Simulation summary

amorphous In-Zn oxide (In:Zn = 1:2), Zn atom (bonded to 4 O; 3.87 Å from the defect) at an O vacancy (charge +2; the missing O was bonded to 3 In and 2 Zn; nearest metals Zn at 2.2 Å, In at 2.4 Å, In at 2.4 Å, Zn at 2.4 Å and In at 2.6 Å) | r2SCAN meta-GGA (remark: not checked against measurements; a learned potential made the glass; without the cell's charged background, about 0.2 eV higher per unit of positive charge; with the core hole its sign may differ) | initial-state Zn 1s binding-energy shift (relative to its element's mean in the defect-free film): 0.36 eV | initial-state Zn 1s binding-energy shift (relative to the same atom without the defect): 0.15 eV
clean Mo(110), butanal adsorbed, 1.12 nm² cell | r2SCAN+rVV10 | molecular adsorption energy (negative if bound): -2.60 eV
N on O's site in amorphous In-Zn oxide (In:Zn = 2:1), at an O site originally bonded to Zn at 1.94 Å, Zn at 2.03 Å, In at 2.19 Å, In at 2.20 Å | HSE06 hybrid DFT (remark: a learned potential made the glass; not checked against measurements, and a related check on crystals missed; one site in one model) | transition level above valence band (+1/-1): 1.42 eV
free-standing ZrO2 slab (parent phase: polar orthorhombic Pca21, orientation: (110), cation layers: 6), polar axis c, bare | r2SCAN+rVV10 (remark: the same calculation in HSE06 missed its lab check; the k-mesh can miss a band edge) | ionisation energy (from the bulk band edge, mean of both faces): 6.12 eV
bare W(110), reaction SiH2I2 → SiH2I* + I* at a full inhibitor layer of (dimethylamino)trimethylsilane (bound by SiMe3(NMe2) → SiC5H14N* + ½ H2; 2.0 per nm²), 1.48 nm² cell | rev-vdW-DF2//r2SCAN+rVV10 (remark: not checked against measurements; other bonds change too; the inhibitors move aside, over an unknown barrier) | reaction energy (from the separated reactants to the adsorbed products): -3.50 eV
Mn_W-V_S defect pair in a free-standing 2H-WS2 monolayer | rev-vdW-DF2 (remark: its spin or shape changed in this method; a lower bound, as the guest's own compounds aren't counted; not checked against measurements) | formation energy when neutral (W-rich, with Mn from α-Mn): 2.59 eV | formation energy when neutral (S-rich, with Mn from α-Mn): 1.35 eV
ionizing collision of an electron with a free TiH2 molecule producing TiH + H⁺ + 2e | r2SCAN-D4//ωB97X-D3(BJ) (remark: not checked against measurements) | thermochemical threshold energy at 0 K: 16.20 eV
gas-phase reaction AlCl3(NHMe2) → AlCl3 + HNMe2 | ωB97M-V//PBE0-D3(BJ) (remark: this method missed its lab check) | bond dissociation enthalpy at 298 K: 181.5 kJ/mol | Gibbs energy of reaction at 298 K and 1 bar: 132 kJ/mol | Gibbs energy of reaction at 500 K and 1 bar: 98 kJ/mol | Gibbs energy of reaction at 700 K and 1 bar: 64 kJ/mol
fragmentation of the vapor-phase BCl3(py) complex on electron capture into a BCl3⁻ ion and a pyridine molecule, py: pyridine | B2GP-PLYP-D3(BJ)//ωB97X-D3(BJ) (remark: not checked against measurements) | thermochemical threshold energy at 0 K: 0.68 eV
SF4 adsorbed on α-quartz SiO2(0001) with 9.7 geminal silanols per nm², coverage 0.70 per nm², intact | ωB97M-V//r2SCAN+rVV10 (remark: the same calculation in r2SCAN+rVV10 missed its lab check) | adsorption energy (negative if bound): -0.34 eV
wurtzite GaN [P63mc, hexagonal], S_i center, in the lowest form on its migration path | HSE06 hybrid DFT (remark: a rival form or path lies close; not checked against measurements) | relaxation volume (charge 0): 20.3 Å³
otherwise H-passivated Si(001)-2×1 surface, reaction SiH2Cl2(g) → SiH2Cl* + Cl* (dissociative adsorption; SiH2Cl goes to the Ge atom and Cl to the Si atom) at the two atoms of one dimer (bare Si and bare Ge), 2.36 nm² cell | r2SCAN+rVV10 | Si-Ge distance at the transition state (a bond that the reaction forms): 2.87 Å | Cl-Si distance at the transition state (a bond that the reaction forms): 2.34 Å | Si-Cl distance at the transition state (a bond that the reaction breaks): 2.21 Å | lower bound on the transition state's imaginary frequency: 61 cm-1
the gas-phase dissociative electron attachment e⁻ + SbFBr2 → SbFBr⁻ + Br | r2SCAN-D4//ωB97X-D3(BJ) (remark: not checked against measurements; a ground state's spin is unsure) | thermochemical threshold energy at 0 K: 1.39 eV
Ir [Fm-3m, cubic], interstitial Ir at the 1/2⟨110⟩ 60° dislocation, Burgers vector 1/2⟨110⟩, line along ⟨110⟩, glide plane (111), one defect per 8.1 Å of line | DFT (PBEsol) | distance of its best site from the core's centre: 7.4 Å | excess Voronoi volume of its best site in the clean core: 2.7 %
the gas-phase dissociative ionization e⁻ + FeF(CO) → FeF + CO⁺ + 2 e⁻ | PBE0-D3(BJ)//ωB97X-D3(BJ) (remark: not checked against measurements; a ground state's spin is unsure) | thermochemical threshold energy at 0 K: 15.35 eV
Ta in place of one Si atom 0.6 Å below the Si-terminated hexagonal MoSi2(10-11) surface | BEEF-vdW on rescaled rev-vdW-DF2 geometries (remark: the same calculation in rev-vdW-DF2 missed its lab check on pure metals) | substitution energy (Ta taken from solid Ta, Si returned to solid Si): 1.01 eV | segregation energy (from the like site 4.5 Å deep, negative if this site is favored): -0.73 eV
Pca21-phase HfO2 doped with 6.25% La and 6.25% Al (cation-site basis) and containing 3.12% compensating O vacancies (O-site basis), stress-free, one quasi-random Hf28La2Al2O62 cell, single domain, axis 1 the long one and 3 along the polarization as counted from fluorite | DFT-LDA (remark: not checked against measurements; the polar phase is strongly distorted) | elastic constant C11: 336 GPa | elastic constant C22: 366 GPa | elastic constant C33: 379 GPa | elastic constant C23: 135 GPa | elastic constant C13: 117 GPa | elastic constant C12: 141 GPa
first transition state in the aqueous cleavage of the Si-O bond of Si(OH)3-OHf(OH)3 (a cluster model of a silicate of Hf) by HF with H3O⁺, 3 further explicit waters, etchant at 1 mol/L, its parts already together, associative path; at this point: Si-F forms and H transfer | B3LYP-D4/C-PCM (remark: a structure keeps a stray imaginary mode) | Si-O distance (bond to the leaving group): 1.628 Å | magnitude of the imaginary frequency: 170 cm-1 | Si-F distance (forming bond): 2.129 Å | angle between the forming bond and the bond to the leaving group: 85 degrees
an O vacancy near the interface of HfO2 on Si(001), 1.0 Å into the amorphous HfO2 from interface 2, the lower (001) face of Si against HfO2, at a site bonded to 1 Hf + 1 Si | HISS (remark: one site in one model; the same calculation in HSE06 missed its lab check) | transition level above valence band of Si (+1/0): 0.25 eV
non-crystalline In–Ga–Zn oxide with [In]:[Ga]:[Zn] = 1:2:1, O atom (of a hydroxyl; neighbours Zn at 2.03 Å (which has 4 O), In at 2.14 Å (6 O), In at 2.44 Å (6 O); H at 0.973 Å; 0.97 Å from the defect) at interstitial H (charge +1; as a hydroxyl; nearest metals Zn at 2.4 Å, In at 2.6 Å, In at 2.6 Å, Ga at 2.9 Å and Ga at 3.0 Å) | r2SCAN meta-GGA (remark: such values missed their lab check; a learned potential made the glass) | quadrupole coupling C_Q of ¹⁷O: -6.16 MHz | field-gradient asymmetry η: 0.76
clean C54-TiSi2(001), surface Ti atom (bonded to 7 Si, and to N of the adsorbate; level with the adsorbate-free surface's top heavy atom) beside intact adsorbed aniline, coverage 0.64 per nm² | r2SCAN ΔSCF on r2SCAN+rVV10 geometries (remark: its lab check passed, but had no case like this; the thin slab distorts; the surface is metastable, as it has a lower form; a bond of the surface opens) | core-level Ti 2p3/2 binding-energy shift (relative to the substrate's own line): 0.57 eV | initial-state part of the Ti 2p3/2 shift (relative to the substrate's own line): 0.89 eV | final-state (screening) part of the Ti 2p3/2 shift (relative to the substrate's own line): -0.32 eV
hydroxylated m-HfO2(-111) with terminal and bridging OH coverages of 2.3 and 2.3 nm⁻², O atom (bonded to C and Si; one of 2 alike) of intact adsorbed Si(OEt)4, coverage 0.76 per nm² | r2SCAN ΔSCF on r2SCAN+rVV10 geometries (remark: its lab check passed, but had no case like this) | core-level O 1s binding energy (from the vacuum level of the adsorbate-free surface, calibrated to one measured line): 536.36 eV | core-level O 1s binding-energy shift (relative to the substrate's own line): 1.15 eV | initial-state part of the O 1s shift (relative to the substrate's own line): -0.22 eV | final-state (screening) part of the O 1s shift (relative to the substrate's own line): 1.37 eV
NiAl [Pm-3m, cubic], Hf_Al center, rich limits set by the pure elements or spontaneous vacancies, ignoring other compounds | optB86b-vdW on r2SCAN geometries (remark: not checked against measurements) | solution energy (Ni-rich, Hf from bulk Hf): -0.55 eV | solution energy (Al-rich, Hf from bulk Hf): 0.52 eV
isolated neutral Sn–Tl atom pair, lowest electronic state found, classical scattering by the repulsive part of the potential, by centre-of-mass energy | scalar-relativistic LDA (remark: not checked against measurements) | momentum-transfer cross section (at 100 eV): 5.81 Å² | momentum-transfer cross section (at 300 eV): 3.88 Å² | momentum-transfer cross section (at 1000 eV): 2.25 Å² | momentum-transfer cross section (at 3000 eV): 1.26 Å²
native copper oxide modeled as Cu2O(100) with 5.6 bridging OH nm⁻², H2 adsorbed on a full inhibitor layer of acetylacetone (enol) (bound by Hacac + OH* → C5H7O2* + H2O; 2.8 per nm²), 1.43 nm² cell | transition-state theory on HSE06-D3(BJ)//r2SCAN+rVV10 (remark: r2SCAN+rVV10 missed its lab check on layers' densities and losses) | log10 of the rate constant of molecular desorption in s⁻¹ (150 °C): 12.5 | log10 of the rate constant of molecular desorption in s⁻¹ (250 °C): 12.5 | log10 of the rate constant of molecular desorption in s⁻¹ (350 °C): 12.4 | log10 of the rate constant of molecular desorption in s⁻¹ (450 °C): 12.3
an isolated pair of neutral Li and Tc atoms, lowest electronic state found, spin-unrestricted | scalar-relativistic r2SCAN | net number of unpaired spins (0.35 Å apart): 2 | net number of unpaired spins (0.4 Å apart): 2 | net number of unpaired spins (0.45 Å apart): 2 | net number of unpaired spins (0.5 Å apart): 2 | net number of unpaired spins (0.6 Å apart): 2 | net number of unpaired spins (0.7 Å apart): 2
a-In-Ga-O (cation ratio In:Ga = 1:1), In atom (bonded to 6 O; to 5 O without the defect; 2.53 Å from the defect) at interstitial H (charge -1; as a hydroxyl; nearest metals In at 2.4 Å, Ga at 2.5 Å, In at 2.5 Å, In at 2.7 Å and Ga at 3.0 Å) | r2SCAN meta-GGA (remark: such values missed their lab check, which had only other elements; a learned potential made the glass; metals trap two of the electrons, and in HSE06 such forms are almost never as stable as charge +1; includes a lasting rearrangement of the glass) | quadrupole coupling C_Q of ¹¹⁵In: 152 MHz | field-gradient asymmetry η: 0.37
clean NiSi(010) with adsorbed BF3, face indexed in Pnma with b the shortest axis, coverage 0.89 per nm², intact | vdW-DF2 (remark: not checked against measurements; the thin slab distorts; the surface is metastable, as it has a lower form; at best metastable, as a reacted form is lower in r2SCAN+rVV10) | adsorption energy (negative if bound): -0.20 eV
(311) twin boundary in rutile SnO2 | DFT (PBEsol) (remark: not checked against measurements; the cut leaves faces that lie above the crystal's plain ones) | work of separation: 2.33 J/m²
electron-impact dissociative attachment of WO2Br2 gas forming WO2Br and Br⁻ | ωB97M-V//ωB97X-D3(BJ) (remark: not checked against measurements) | thermochemical threshold energy at 0 K: 0.59 eV
first intermediate in the aqueous cleavage of the Si-F bond of Si(OSiH3)3-F (a cluster model of fluorinated SiO2) by water (helped by H3PO4), 3 further explicit waters, etchant at 1 mol/L, associative path; at this point: adduct | B3LYP-D4/C-PCM | Si-F distance (bond to the leaving group): 1.703 Å
clean (0001)-oriented α-Al2O3 surface, surface O atom (bonded to 2 Al, and to Mo of the adsorbate; 0.1 Å below the adsorbate-free surface's top heavy atom) beside the adsorbed product of the step MoF6 → MoF5* + F*, coverage 0.73 per nm² | HSE06 ΔSCF on r2SCAN+rVV10 geometries (remark: its lab check passed, but had no case like this; the product may have lower forms; less sure, as electrons probably drifted into a level that the hole pulls down) | core-level O 1s binding energy (from the vacuum level of the adsorbate-free surface, calibrated to one measured line): 536.58 eV | core-level O 1s binding-energy shift (relative to the substrate's own line): 1.35 eV